When an O vacancy with added N near the interface of amorphous SiO2 on amorphous InGaZnO4 (model 2) (6.6 Å into the amorphous InGaZnO4 from interface 1) is calculated with DFT-HSE06 (remark: one site in one model; a metastable level; this method missed its lab check), the thermodynamic transition level ε(0/-1) relative to the valence band maximum of amorphous InGaZnO4 is 1.24 eV.
When O-deficient site (V_O) with added H close to the a-Al2O3/a-InGaZnO4 interface (depth in a-InGaZnO4 = 0.7 Å, relative to interface 2) is calculated with HISS (remark: one site in one model; the glass itself may hold the carrier; the passivant doesn't stay bonded at the defect; an unsure charge correction; the same calculation in HSE06 missed its lab check), the thermodynamic transition level ε(+3/+1) relative to the valence band maximum of amorphous InGaZnO4 is 3.39 eV.